Calculations on a C atom (bonded to O and Co; one of 2 alike) of intact adsorbed CoCp(CO)2 on clean (110)-oriented GaAs surface (coverage 0.74 per nm²) with r2SCAN+rVV10 yield a d_C-O of 1.14 Å, a d_C-Co of 1.74 Å and a vertical offset Δz from the highest non-H atom of the pre-adsorption surface of 2.7 Å. Calculations on Pt(CH3)Cp adsorbed on Pt(111) with rev-vdW-DF2 (remark: an adsorbate's ring lies on the surface, and has nearly left its metal) yield a net QTAIM charge on the adsorbate of 0.21 e, a ΔΦ (after minus before adsorption) at one adsorbate per 1.29 nm² of -1.13 eV and a highest unscaled harmonic adsorbate frequency ω_max of 3093 cm^-1.